monoclinic HfO2(-111) after chlorination, with terminal and bridging Cl densities of 2.3 and 6.9 per nm², recoil ejection of HfCl3 from the surface, single trajectory, E_recoil = 17.21 eV, HfCl3 with its bridging ligands kicked collectively along the outward normal, 4 Hf–O + 5 Cl–Hf bonds to the surface, Hf depth 2.16 Å below the top atom, cell area 1.31 nm², 0 K / r2SCAN molecular dynamics (remark: may be off, as the trajectory didn't conserve energy well) / net spin moment inside the atomic spheres of the HfCl3 at 15.9 fs: 0.00 μB / net spin moment inside the atomic spheres of the HfCl3 at 32.57 fs: 0.00 μB / net spin moment inside the atomic spheres of the HfCl3 at 52.89 fs: 0.00 μB / net spin moment inside the atomic spheres of the HfCl3 at 73.44 fs: 0.00 μB / net spin moment inside the atomic spheres of the HfCl3 at 97.57 fs: 0.00 μB / net spin moment inside the atomic spheres of the HfCl3 at 124.53 fs: 0.00 μB